First-principles data

Within hybrid DFT (HSE06), the (010) surface plane of orthorhombic CrPdAs in Pnma (d_slab = 7.5 Å) is found to have a density of states within about 0.2 eV of the Fermi level of 0.359 states/eV per atom, a spin polarisation near the Fermi level of 12.18 % and a largest spin moment on one atom of 3.763 μB.
The (100) surface plane of tetragonal LaRhNiGa₂ in P4/nmm (d_slab = 8.5 Å) was studied in DFT (r2SCAN), where its density of states within about 0.2 eV of the Fermi level equals 0.683 states/eV per atom.
The (110) surface plane of tetragonal TaNbW₂ in P4/mmm (d_slab = 9.1 Å) was studied in HSEsol+SOC, where its density of states within about 0.2 eV of the Fermi level equals 0.668 states/eV per atom.
Within MS-B86bl, the (010) surface plane of orthorhombic Ca₂GaSi in Amm2 (d_slab = 13.2 Å) is found to have a density of states within about 0.2 eV of the Fermi level of 0.419 states/eV per atom.
The (0001) surface of Pd3Cu in P63/mmc (8.9 Å film) was studied in DFT (r2SCAN), where its density of states within about 0.2 eV of the Fermi level equals 1.150 states/eV per atom.
trigonal Er₂O₂Se in P3̄m1 was studied in PBEsol+SOC, where its density of states within about 0.2 eV of the Fermi level equals 1.760 states/eV per atom, its largest spin moment on one atom equals 2.654 μB and its largest orbital moment on one atom, in size equals 4.193 μB.
Within vdW-DF2, the (101) surface of Ba2RhPdGa in P4/nmm (8.5 Å film) is found to have a density of states within about 0.2 eV of the Fermi level of 0.610 states/eV per atom.
Within r²SCAN+SOC, the (100) surface plane of tetragonal SrPdSb in I4₁md (d_slab = 11.2 Å) is found to have a density of states within about 0.2 eV of the Fermi level of 0.481 states/eV per atom.
tetragonal Mg₅Zn₄ in I4/mmm was studied in r²SCAN+D3(BJ)-ATM, where its density of states within about 0.2 eV of the Fermi level equals 0.327 states/eV per atom.
A (101̄0) slab of GdPdSb (approximately 8 Å thick, with Au on the outermost Pd sites) was studied in DFT (PBEsol), where its density of states within about 0.2 eV of the Fermi level equals 0.590 states/eV per atom, its spin polarisation near the Fermi level equals -24.24 % and its largest spin moment on one atom equals 7.042 μB.
Within r²SCAN+SOC, the (11-20) surface of ZrAuGa in P-6m2 (8.7 Å film) is found to have a density of states within about 0.2 eV of the Fermi level of 0.651 states/eV per atom.
The (112̄0) surface plane of hexagonal ScPo in P6₃/mmc (d_slab = 4.0 Å) was studied in BEEF-vdW, where its density of states within about 0.2 eV of the Fermi level equals 1.062 states/eV per atom.
Within DFT (r2SCAN), the (001) surface plane of tetragonal Rb₂CoF₄ in I4/mmm (d_slab = 6.8 Å) is found to have a density of states within about 0.2 eV of the Fermi level of 0.624 states/eV per atom, a spin polarisation near the Fermi level of -100 % and a largest spin moment on one atom of 2.745 μB.
tetragonal TiCo₅Al₄ in P4/mmm was studied in DFT (PBEsol), where its density of states within about 0.2 eV of the Fermi level equals 0.578 states/eV per atom, its spin polarisation near the Fermi level equals 11.43 %, its shear modulus (Hill average) equals 96.17 GPa, its Young's modulus (Hill average) equals 247.3 GPa, its elastic constant C11 equals 260.7 GPa and its elastic constant C12 equals 174.2 GPa.
tetragonal YFeSi in P4/nmm was studied in PBEsol+SOC, where its density of states within about 0.2 eV of the Fermi level equals 0.963 states/eV per atom.
The (101̄0) surface plane of hexagonal Hf₂Zr₇ in P6̄2m (d_slab = 7.5 Å) was studied in DFT (r2SCAN), where its density of states within about 0.2 eV of the Fermi level equals 1.535 states/eV per atom.
Within HSE12, the (001) surface plane of cubic Y₃Fe₄Ga₄ in I4̄3m (d_slab = 3.6 Å) is found to have a density of states within about 0.2 eV of the Fermi level of 0.343 states/eV per atom, a spin polarisation near the Fermi level of 75.01 % and a largest spin moment on one atom of 3.010 μB.
Within rev-vdW-DF2+U, the (100) surface of rutile CrO2 in P42/mnm (4.4 Å film) is found to have a density of states within about 0.2 eV of the Fermi level of 0.151 states/eV per atom, a spin polarisation near the Fermi level of 100 % and a largest spin moment on one atom of 2.460 μB.
Within r²SCAN+SOC, the (112̄0) surface plane of rhombohedral BaMgAuZn in R3m (d_slab = 4.7 Å) is found to have a density of states within about 0.2 eV of the Fermi level of 0.638 states/eV per atom.
Within DFT (r2SCAN), the (110) surface plane of cubic ZrNiCuAl in F4̄3m (d_slab = 6.5 Å) is found to have a density of states within about 0.2 eV of the Fermi level of 0.631 states/eV per atom.
The (110) surface of Ca3Mg4Sc in P4/mmm (10.7 Å film) was studied in DFT (PBEsol), where its density of states within about 0.2 eV of the Fermi level equals 1.047 states/eV per atom.
Within DFT (PBEsol), hexagonal ZrIrAs in P6̄2m is found to have a density of states within about 0.2 eV of the Fermi level of 0.699 states/eV per atom, a shear modulus (Hill average) of 71.01 GPa, a Young's modulus (Hill average) of 191.2 GPa, an elastic constant C11 of 317.6 GPa, an elastic constant C12 of 153.3 GPa and an elastic constant C13 of 166.0 GPa.
Within optB88-vdW, the (110) surface plane of monoclinic Pt₂ZnSi₂ in C2/m (d_slab = 4.1 Å) is found to have a density of states within about 0.2 eV of the Fermi level of 0.501 states/eV per atom.
tetragonal Ti₃WRu₂ in P4/mmm was studied in optB86b-vdW, where its density of states within about 0.2 eV of the Fermi level equals 0.588 states/eV per atom.
The (010) surface plane of monoclinic AgAuS₂ in C2/m (d_slab = 3.6 Å) was studied in DFT (PBEsol), where its density of states within about 0.2 eV of the Fermi level equals 0.702 states/eV per atom.
The (100) surface plane of tetragonal V₂Co₂Au in P4/mbm (d_slab = 10.2 Å) was studied in hybrid DFT (HSE06), where its density of states within about 0.2 eV of the Fermi level equals 0.556 states/eV per atom.
Within MGGAC, orthorhombic MgPdAu₆ in Fmmm is found to have a density of states within about 0.2 eV of the Fermi level of 0.288 states/eV per atom.
Within DFT (PBEsol), the (100) surface plane of tetragonal LaAu₂Zn₂ in I4/mmm (d_slab = 8.2 Å) is found to have a density of states within about 0.2 eV of the Fermi level of 0.603 states/eV per atom.
The (100) surface plane of tetragonal Ag₄Zn₅ in I4/mmm (d_slab = 12.4 Å) was studied in DFT-LDA, where its density of states within about 0.2 eV of the Fermi level equals 0.282 states/eV per atom.
Within DFT-LDA, a 2D sheet of monoclinic Hf₃TaSe₄Te₄ in Cm (2-layer slab) is found to have a density of states within about 0.2 eV of the Fermi level of 0.389 states/eV per atom.
A (100) slab of ScAlGe (thickness: approx. 8 Å, indexing: ordered cell) was studied in DFT-LDA, where its density of states within about 0.2 eV of the Fermi level equals 0.536 states/eV per atom.
Within hybrid DFT (HSE06), orthorhombic RuIr₅ in Cmmm is found to have a density of states within about 0.2 eV of the Fermi level of 0.667 states/eV per atom.